rhombohedral Sb$_{2}$Te$_{3}$, Fe interstitial by DD-RSH-CAM (remark: this charge state isn't settled) → nearest-neighbor Fe-Te distance (charge state +2) 2.88 angstrom